Simulation summary

According to harmonic transition-state theory on RPBE//rev-vdW-DF2, bond cleavage in NH3* to yield NH2* and H* on Rh(211) with an acetylacetonate adlayer of 1.7 ligands nm⁻² (1.78 nm² cell, acac: acetylacetonate) (remark: any barrier to entering the layer is left out) has a log10 of the probability of reaction per impinging gas molecule at 300 °C, provided the layer does not block it of -5.8.